First-principles data

crystal	system	functional	remark	length of the shortest ruthenium–aluminum bond [angstrom]	maximum bond distance r_max(Ru–Al) [angstrom]	smallest bond length d(Ru–Ru) [angstrom]	length of the longest ruthenium–ruthenium bond [angstrom]	Ru–C bond length to the adsorbate [angstrom]
clean RuAl(110) surface	surface Ru atom (bonded to 6 Al and 4 Ru, and to C of the adsorbate; 0.2 Å above the adsorbate-free surface's top heavy atom) beside reacted CF3 (split into CF (on Ru) and 2 × F (on Al and Ru)), coverage 1.00 per nm²	r2SCAN+rVV10	other products may be lower	2.54	2.77	3.03	3.15	1.73